Simulation summary

Within DFT (r2SCAN), Y3Sb2Te (P-3m1) is found to have a volume of 29.8 Å³/atom.
CdY2O4 (Cmcm) was studied in DFT (PBEsol), where its electron effective mass equals 0.38 m_e.
Within DFT (r2SCAN), monoclinic BaCa₂I₂Br₄ (C2, #5) is found to have a density of 3.683 g/cm³, a mean distance to the nearest neighbour of 2.981 Å, a lattice constant a of 7.649 Å, a lattice constant b of 12.94 Å, a lattice constant c of 7.221 Å and a β of the conventional cell of 93.56 °.
tetragonal MnPtCu₂ (I4/mmm, #139) was studied in hybrid DFT (HSE06), where its density of states within about 0.2 eV of the Fermi level equals 0.269 states/eV per atom, its spin polarisation near the Fermi level equals -24.64 %, its shear modulus (Hill average) equals 56.31 GPa, its Young's modulus (Hill average) equals 149.0 GPa, its elastic constant C11 equals 187.8 GPa and its elastic constant C12 equals 120.2 GPa.